Relaxed structures from a DFT study of H2 adsorbed on Ge(100)-(2×1), with one OH and one H on each dimer, and every OH on the same side of the row

They can include metastable forms and reference structures, such as a clean host or a free molecule. Learned potentials proposed many of the starting structures, and made any amorphous part.

A slab (Ge56H26O4), relaxed in r2SCAN+rVV10 with the first 32 atoms held:
86
Lattice="11.3135 0 0 0 11.3135 0 0 0 28" pbc="T T F"
H 3.679 0.85 5.012
H 9.329 0.845 5
H 4.81 1.982 5.005
H 10.466 1.981 5.005
H 0.845 3.673 5
H 6.507 3.678 5.011
H 1.98 4.81 5.005
H 7.639 4.811 5.005
H 3.673 6.502 5
H 9.335 6.507 5.012
H 4.809 7.638 5.005
H 10.467 7.639 5.005
H 0.85 9.335 5.012
H 6.502 9.33 5
H 1.982 10.467 5.005
H 7.637 10.466 5.005
Ge 2.828 0 5.94
Ge 8.485 0 5.94
Ge 0 2.828 5.94
Ge 5.657 2.828 5.94
Ge 2.828 5.657 5.94
Ge 8.485 5.657 5.94
Ge 0 8.485 5.94
Ge 5.657 8.485 5.94
Ge 1.414 1.414 7.354
Ge 7.071 1.414 7.354
Ge 4.243 4.243 7.354
Ge 9.899 4.243 7.354
Ge 1.414 7.071 7.354
Ge 7.071 7.071 7.354
Ge 4.243 9.899 7.354
Ge 9.899 9.899 7.354
Ge 11.291 0.02 8.76
Ge 8.499 2.805 8.76
Ge 2.809 2.851 8.76
Ge 0.025 5.641 8.759
Ge 5.635 5.676 8.761
Ge 2.844 8.46 8.759
Ge 8.465 8.508 8.76
Ge 5.681 11.299 8.76
Ge 4.254 1.426 10.092
Ge 7.063 4.236 10.095
Ge 9.91 7.082 10.09
Ge 1.408 9.892 10.09
Ge 9.891 1.409 10.248
Ge 1.419 4.247 10.249
Ge 4.235 7.064 10.25
Ge 7.073 9.904 10.249
Ge 8.511 5.637 11.432
Ge 2.855 11.291 11.429
Ge 5.648 2.841 11.492
Ge 11.308 8.495 11.485
Ge 8.481 0 11.721
Ge 11.309 2.829 11.685
Ge 2.827 5.655 11.724
Ge 5.653 8.485 11.687
Ge 1.5 1.332 12.933
Ge 7.158 6.992 12.939
Ge 6.992 1.487 13.025
Ge 9.837 4.31 13.007
Ge 1.336 7.144 13.021
Ge 4.179 9.966 13.007
Ge 4.302 4.179 13.069
Ge 9.959 9.835 13.055
Ge 6.241 5.151 14.24
Ge 0.577 10.805 14.231
Ge 5.138 0.505 14.281
Ge 3.335 2.259 14.252
Ge 7.983 3.34 14.273
Ge 10.796 6.165 14.279
Ge 8.998 7.924 14.252
Ge 2.323 8.997 14.272
H 5.499 0.126 15.725
H 8.358 2.99 15.722
H 11.159 5.791 15.724
H 2.69 8.648 15.723
O 0.318 0.208 15.87
O 2.803 2.689 15.916
O 5.995 5.874 15.875
O 8.495 8.386 15.912
H 2.086 2.102 16.191
H 7.799 7.791 16.221
H 5.604 5.245 16.491
H 11.153 10.928 16.459
H 5.047 3.029 16.964
H 5.785 3.081 17.066

A slab (Ge56H26O4), relaxed in r2SCAN+rVV10 with the first 32 atoms held:
86
Lattice="11.3135 0 0 0 11.3135 0 0 0 28" pbc="T T F"
H 3.679 0.85 5.012
H 9.329 0.845 5
H 4.81 1.982 5.005
H 10.466 1.981 5.005
H 0.845 3.673 5
H 6.507 3.678 5.011
H 1.98 4.81 5.005
H 7.639 4.811 5.005
H 3.673 6.502 5
H 9.335 6.507 5.012
H 4.809 7.638 5.005
H 10.467 7.639 5.005
H 0.85 9.335 5.012
H 6.502 9.33 5
H 1.982 10.467 5.005
H 7.637 10.466 5.005
Ge 2.828 0 5.94
Ge 8.485 0 5.94
Ge 0 2.828 5.94
Ge 5.657 2.828 5.94
Ge 2.828 5.657 5.94
Ge 8.485 5.657 5.94
Ge 0 8.485 5.94
Ge 5.657 8.485 5.94
Ge 1.414 1.414 7.354
Ge 7.071 1.414 7.354
Ge 4.243 4.243 7.354
Ge 9.899 4.243 7.354
Ge 1.414 7.071 7.354
Ge 7.071 7.071 7.354
Ge 4.243 9.899 7.354
Ge 9.899 9.899 7.354
Ge 11.291 0.02 8.761
Ge 8.5 2.806 8.76
Ge 2.808 2.851 8.76
Ge 0.024 5.641 8.759
Ge 5.635 5.677 8.761
Ge 2.845 8.461 8.759
Ge 8.465 8.507 8.761
Ge 5.68 11.297 8.759
Ge 4.252 1.425 10.092
Ge 7.065 4.239 10.094
Ge 9.909 7.08 10.091
Ge 1.41 9.893 10.091
Ge 9.892 1.41 10.248
Ge 1.417 4.246 10.25
Ge 7.072 9.902 10.249
Ge 4.235 7.064 10.251
Ge 8.508 5.641 11.438
Ge 2.852 11.295 11.435
Ge 5.652 2.837 11.484
Ge -0.001 8.491 11.481
Ge 8.481 0 11.716
Ge 11.309 2.83 11.69
Ge 2.825 5.655 11.723
Ge 5.653 8.484 11.691
Ge 1.497 1.334 12.946
Ge 6.995 1.487 13.021
Ge 9.833 4.31 13.011
Ge 7.155 6.992 12.952
Ge 1.336 7.142 13.026
Ge 9.961 9.834 13.042
Ge 4.177 9.966 13.008
Ge 4.304 4.176 13.053
Ge 3.346 2.262 14.249
Ge 6.229 5.144 14.24
Ge 9.003 7.931 14.249
Ge 0.569 10.801 14.233
Ge 5.142 0.504 14.278
Ge 7.978 3.34 14.275
Ge 10.793 6.166 14.281
Ge 2.32 8.999 14.273
H 5.5 0.135 15.725
H 8.346 2.989 15.725
H 11.147 5.796 15.728
H 2.686 8.656 15.726
O 0.288 0.18 15.877
O 2.844 2.72 15.915
O 5.963 5.838 15.883
H 2.965 5.912 15.905
O 8.528 8.428 15.909
H 2.783 5.193 15.991
H 2.158 2.118 16.232
H 7.852 7.833 16.256
H 5.373 5.296 16.419
H 11.097 10.899 16.443

A slab (Ge56H26O4), relaxed in r2SCAN+rVV10 with the first 32 atoms held:
86
Lattice="11.3135 0 0 0 11.3135 0 0 0 28" pbc="T T F"
H 3.679 0.85 5.012
H 9.329 0.845 5
H 4.81 1.982 5.005
H 10.466 1.981 5.005
H 0.845 3.673 5
H 6.507 3.678 5.011
H 1.98 4.81 5.005
H 7.639 4.811 5.005
H 3.673 6.502 5
H 9.335 6.507 5.012
H 4.809 7.638 5.005
H 10.467 7.639 5.005
H 0.85 9.335 5.012
H 6.502 9.33 5
H 1.982 10.467 5.005
H 7.637 10.466 5.005
Ge 2.828 0 5.94
Ge 8.485 0 5.94
Ge 0 2.828 5.94
Ge 5.657 2.828 5.94
Ge 2.828 5.657 5.94
Ge 8.485 5.657 5.94
Ge 0 8.485 5.94
Ge 5.657 8.485 5.94
Ge 1.414 1.414 7.354
Ge 7.071 1.414 7.354
Ge 4.243 4.243 7.354
Ge 9.899 4.243 7.354
Ge 1.414 7.071 7.354
Ge 7.071 7.071 7.354
Ge 4.243 9.899 7.354
Ge 9.899 9.899 7.354
Ge 11.291 0.021 8.761
Ge 8.501 2.804 8.76
Ge 2.808 2.851 8.76
Ge 0.024 5.641 8.759
Ge 5.634 5.678 8.761
Ge 2.843 8.462 8.76
Ge 8.465 8.508 8.76
Ge 5.68 11.298 8.76
Ge 4.251 1.424 10.092
Ge 7.065 4.238 10.091
Ge 9.91 7.082 10.09
Ge 1.409 9.896 10.094
Ge 9.893 1.409 10.25
Ge 1.416 4.246 10.249
Ge 4.235 7.066 10.249
Ge 7.073 9.904 10.248
Ge 8.511 5.638 11.433
Ge 2.85 11.298 11.44
Ge 5.653 2.838 11.482
Ge 11.309 8.495 11.483
Ge 8.482 0 11.719
Ge 11.309 2.828 11.692
Ge 2.824 5.657 11.718
Ge 5.651 8.488 11.688
Ge 7.154 6.991 12.94
Ge 1.497 1.336 12.954
Ge 6.993 1.488 13.021
Ge 4.303 4.178 13.049
Ge 9.835 4.311 13.01
Ge 1.336 7.144 13.021
Ge 4.178 9.967 13.011
Ge 9.96 9.835 13.053
Ge 6.229 5.148 14.232
Ge 8.997 7.922 14.247
Ge 0.573 10.8 14.242
Ge 5.141 0.509 14.28
Ge 3.347 2.271 14.255
Ge 7.977 3.342 14.273
Ge 10.796 6.165 14.281
Ge 2.322 8.996 14.274
H 5.506 0.137 15.725
H 8.342 2.993 15.725
H 11.159 5.794 15.727
H 2.69 8.646 15.725
O 0.292 0.173 15.883
O 2.868 2.756 15.917
O 5.954 5.854 15.872
O 8.487 8.38 15.91
H 7.774 7.8 16.208
H 2.178 2.168 16.25
H 5.467 5.258 16.451
H 11.175 10.855 16.472
H 10.002 9.453 17.589
H 10.456 9.762 18.093
